crystal; space group; functional; E_form [eV/atom]
trigonal Pa2CmO6; P-3m1; DFT (r2SCAN); -3.9